DFT results

B2S2O9 [C2], (001)-plane biaxial strain: +1.5% by LDA (remark: doubtful) -> hole mass (harmonic mean over directions) 2.992 m_e
Pb2SrTe3 [P-3m1] by WC -> hole mass (harmonic mean over directions) 0.230 m_e, median energy of the optical transitions 2.758 eV